First-principles data

- GeSi9 (I-4): HSE06@PBE (remark: doubtful: the k-points may have missed a band edge, or a crossing of bands) calculated widest gap in the density of states around E_F 1.138 eV, calculated E_LUMO − E_HOMO 1.138 eV
- InGaS2 (Pmn21), (100) surface, 3.8 Å film: LAK electron affinity (EA) 4.3 eV
- HfO8Ti3 (Amm2): GGA-PBEsol V/N 11 Å^3/atom
- Cd2S3SeZn2 (Amm2): RPBE (remark: doubtful: it includes the strain energy of another functional's geometry) mixing energy relative to Zn4S3Se and Cd4S3Se in the Amm2 structure 16.06 meV/atom
- GePt2Si(010) slab (Pmc21), 6.0 Å film: DFT-LDA density of states N(E) averaged over approximately E_F ± 0.2 eV 0.523 states/eV per atom
- AsNb4P3 (Pmm2), Zr_Nb center (site 3 of 4), under -2% of biaxial strain in the (001) plane ({001} on the underlying tetragonal axes), 6.25% Zr: GGA-PBEsol cell parameter a 3.271 angstrom, cell length b 3.290 angstrom, lattice parameter c 11.71 angstrom, mean distance between the dopant and its 6 nearest neighbours 2.587 angstrom, atomic volume change ΔΩ/Ω_0 0.856 %
- O14Os3Sn15 (Cm): r²SCAN cell parameter a 12.46 angstrom, cell length b 7.128 angstrom, lattice parameter c 13.01 angstrom
- HfNbCN (P3m1), O substituting for N, 1 in 9: GGA-PBE (remark: doubtful: it includes the strain energy of another functional's geometry) ΔE_sub -1.6 eV
- NbW6 (Fmmm): r²SCAN density of states N(E) averaged over approximately E_F ± 0.4 eV 0.391 states/eV per atom
- ZrO2 (Pca21), (100) surface, 10.4 Å film: HSE06@PBE electron affinity (EA) 3.1 eV; vs observed: ZrO2 (phase not stated): electron affinity 2.4 eV
- Ag2In (R3m), (11-20) surface, 7.6 Å film: GGA-PBE (remark: doubtful) density of states N(E) averaged over approximately E_F ± 0.2 eV 0.301 states/eV per atom
- Mg2SnS3 (Immm), (010) surface, 11.0 Å film: optB86b-vdW ionization potential 4.6 eV